Na2PdC2 (P-3m1) / PBEsol (remark: doubtful) / harmonic mean of the directional hole effective masses: 0.751 m₀